Simulation summary

- ZrVSi (space group P4/nmm), (111) surface: DFT (PBEsol) work function 4.34 eV